Simulation summary

Within PBEsol, ilmenite-type MnNiO3 (space group #148) (-0.8% isotropic strain within the (11-20) plane) is found to have a net magnetic moment μ of 0.20 μB per atom. Measurements on unstrained MnNiO3 (R-3) find a saturation moment per atom of 0.088 μB (298 K, room temperature, not ground state).